Simulation summary

When vacancy-assisted Ru migration in cubic NbC [Fm-3m] (C-substitutional, in a pair with V_C, rich limits at Δμi = 0 or zero vacancy formation energy, whichever is reached first, without other compounds) is calculated with optB86b-vdW on r2SCAN geometries (remark: the same calculation in r2SCAN missed its lab check; diffusion in real samples may be far faster), the Q with thermal equilibrium vacancies (Nb-rich limit) is 2.39 eV and the Q with thermal equilibrium vacancies (C-rich limit) is 2.52 eV. We ran ωB97M-V//ωB97X-D3(BJ) on gaseous LaCl3(NHMe2) (name: trichloro(dimethylamine)lanthanum) and found that its E_cation(relaxed, weakly bound fragments) − E_cation(neutral geometry) is -1.81 eV and its change in anion energy upon geometry optimization from the neutral structure is -0.51 eV. When an O atom (bonded to 2 Ga and 1 Zn at 1.83 to 1.94 Å) in low-density a-InGaZnO4 (ρ = 4.75 g/cm³) (pristine structure from quench run 3) is calculated with r2SCAN with semicore states (remark: such values missed their lab check; a learned potential made the glass), the ¹⁷O QCC (C_Q) is 4.56 MHz. We ran transition-state theory on r2SCAN+rVV10 on the reaction O-H* + Hf(NMe2)4 → O-Hf(NMe2)3* + HNMe2 (Hf(NMe2)4 = tetrakis(dimethylamido)hafnium) at a full inhibitor layer of (dimethylamino)trimethylsilane (bound by SiMe3(NMe2) + H* → SiC3H9* + C2H7N; 2.5 per nm²) on amorphous HfO2 with 6.7 OH per 100 Å² of surface (1.19 nm² slab cell, gas phase at 10 Pa) (remark: not checked against measurements; one patch of a glass that a learned potential made; the top may be a constrained point on the way into the layer; with estimated vibrations) and found that its Arrhenius activation energy of the reaction from the adsorbed state at 250 °C is 1.59 eV, its log10 of the pre-exponential factor for the reaction from the adsorbed state in s⁻¹ at 250 °C is 9.8, its log10 of the rate constant from the adsorbed state in s⁻¹ at 250 °C is -5.5 and its log10 of the fraction of impinging molecules that react at 250 °C is -16.7.